crystal; system; theory; remark; result
aqueous reaction of HF with Si(NH₂)₃–NH₂ (a molecular model of silicon nitride) to cleave the Si–N linkage; with 6 extra explicit water molecules and 1 M etchant, via an associative route; ωB97M-V/SMD//B3LYP-D4; "this method missed its lab check; ωB97M-V's Si-N barriers are far below those from measured etch rates"; "effective activation Gibbs energy at 25 °C (maximum rise above the lowest preceding minimum, reactants included) 25.0 kJ/mol; log10 of the reaction rate per bond in 1/s from the Eyring equation at 25 °C with 1 M etchant 8.4"
Al(OH)₂(H₂O)–PH₂ + H₃O⁺(aq) (Al–P acid hydrolysis, AlP cluster model); hydrolysis in 1 M etchant with 3 extra explicit solvent waters; ωB97M-V/SMD//B3LYP-D4; "this method missed its lab check; the metal has fewer neighbors than in many solids, so may react far more easily than its film; the metal may hold too few waters; ωB97M-V's barriers on metals are below measured ones"; "effective activation Gibbs energy at 25 °C (maximum rise above the lowest preceding minimum, reactants included) 40.9 kJ/mol; log10 of the reaction rate per bond in 1/s from the Eyring equation at 25 °C with 1 M etchant 5.6"
the aqueous cleavage of the Ge-O bond of Ge(OGeH3)2(OH)-OGeH3 (a cluster model of GeO2) by water; 3 further explicit waters, in pure water, associative path; ωB97M-V/SMD//B3LYP-D4; this method missed its lab check; "effective activation Gibbs energy at 25 °C (maximum rise above the lowest preceding minimum, reactants included) 67.6 kJ/mol; log10 k (Eyring, per bond, k in s⁻¹, 25 °C, pure water) 1.0"
Ga–O scission by HCl(aq) in a cluster model of In, Ga, Zn or Sn oxide such as IGZO or ITO (Ga(OH)₂(H₂O)–OZn(OH)(H₂O)₂); 1 M pre-complexed etchant, +3 explicit H2O, new metal-ligand bond forms first; ωB97M-V/C-PCM//B3LYP-D4; "this method missed its lab check; the metal has fewer neighbors than in many solids, so may react far more easily than its film; the metal may hold too few waters; ωB97M-V's barriers on metals are below measured ones; forms with a further bridge, which can be much lower, were left out"; "effective activation Gibbs energy at 25 °C (maximum rise above the lowest preceding minimum, reactants included) 56.0 kJ/mol; log10 k (Eyring, per bond, k in s⁻¹, 25 °C, 1 M preassociated etchant) 3.0"
reaction of H₃PO₄ with Sc(OH)F(H₂O)–OSc(OH)₂(H₂O) (model compound for Sc₂O₃) that cleaves the Sc–O linkage in aqueous solution; pathway other than the lowest located, new ligand first coordinates at the metal center, 3 additional waters treated explicitly, 1 molar etchant; ωB97M-V/C-PCM//B3LYP-D4; "this method missed its lab check; the metal has fewer neighbors than in many solids, so may react far more easily than its film; the metal may hold too few waters; ωB97M-V's barriers on metals are below measured ones; forms with a further bridge, which can be much lower, were left out"; effective activation Gibbs energy at 25 °C (maximum rise above the lowest preceding minimum, reactants included) 62.5 kJ/mol
Sn(OH)₂F–OSn(OH)₃ + H₃O⁺(aq) (Sn–O acid hydrolysis, SnO₂ cluster model); hydrolysis in 1 M etchant with 3 extra explicit solvent waters; r2SCAN-D4/SMD//B3LYP-D4; "this method missed its lab check; the metal has fewer neighbors than in many solids, so may react far more easily than its film; the metal may hold too few waters; ωB97M-V's barriers on metals are below measured ones; forms with a further bridge, which can be much lower, were left out"; "effective activation Gibbs energy at 25 °C (maximum rise above the lowest preceding minimum, reactants included) 50.2 kJ/mol; log10 of the reaction rate per bond in 1/s from the Eyring equation at 25 °C with 1 M etchant 4.0"
Si-H bond oxidation of SiF₃-H by H₂O₂/HCl in water; extra explicit H2O: 3, etchant: 1 M and preassociated, oxidation: multistep; r2SCAN-D4/SMD//B3LYP-D4; this method missed its lab check; "effective activation Gibbs energy at 25 °C (maximum rise above the lowest preceding minimum, reactants included) 44.8 kJ/mol; log10 k (Eyring, per bond, k in s⁻¹, 25 °C, 1 M preassociated etchant) 5.0"
aqueous HF cleavage of the B-N bond of the B(NH₂)(OH)-NHB(NH₂)₂ cluster, a model of boron nitride; with 3 extra explicit water molecules and 1 M etchant, via an associative route; LC-ωPBE-D3(BJ)/SMD//B3LYP-D4; "this method missed its lab check; probably overstates the barrier, as another protonated group would leave first"; "effective activation Gibbs energy at 25 °C (maximum rise above the lowest preceding minimum, reactants included) 43.3 kJ/mol; log10 of the reaction rate per bond in 1/s from the Eyring equation at 25 °C with 1 M etchant 5.2"
SiF₃-SiH₃ + HF + H₃O⁺ (aqueous Si–Si cleavage, Si cluster model); 3 additional explicit water molecules, 1 M preassociated etchant, associative pathway; ωB97M-V/C-PCM//B3LYP-D4; this method missed its lab check; "effective activation Gibbs energy at 25 °C (maximum rise above the lowest preceding minimum, reactants included) 163.9 kJ/mol; log10 k (Eyring, per bond, k in s⁻¹, 25 °C, 1 M preassociated etchant) -15.9"
aqueous Si–N bond breaking in Si(OH)₂F–NHSiH₃ (model cluster for silicon nitride) by the HO₂⁻ ion without breaking its O–O bond; with 3 extra explicit water molecules and 1 M etchant, via an associative route; ωB97M-V/C-PCM//B3LYP-D4; "this method missed its lab check; ωB97M-V's Si-N barriers are far below those from measured etch rates"; "effective activation Gibbs energy at 25 °C (maximum rise above the lowest preceding minimum, reactants included) 35.6 kJ/mol; log10 of the reaction rate per bond in 1/s from the Eyring equation at 25 °C with 1 M etchant 6.6"
Si(OSiH₃)(OH)₂–OSiH₃ + H2O (aqueous Si–O cleavage, SiO₂ cluster model); 1 further explicit water, in pure water, associative path; ωB97M-V/SMD//B3LYP-D4; this method missed its lab check; "effective activation Gibbs energy at 25 °C (maximum rise above the lowest preceding minimum, reactants included) 112.3 kJ/mol; log10 k (Eyring, per bond, k in s⁻¹, 25 °C, pure water) -6.9"
the aqueous cleavage of the Ge-O bond of Ge(OH)3-OSiH3 (a cluster model of SiGe's oxide) by H3PO4; 6 further explicit waters, etchant at 1 mol/L, associative path; ωB97M-V/SMD//B3LYP-D4; this method missed its lab check; "effective activation Gibbs energy at 25 °C (maximum rise above the lowest preceding minimum, reactants included) 51.0 kJ/mol; log10 of the reaction rate per bond in 1/s from the Eyring equation at 25 °C with 1 M etchant 3.9; log k2 (Eyring, per bond, k2 in M⁻¹ s⁻¹, 25 °C, infinite dilution) 3.9"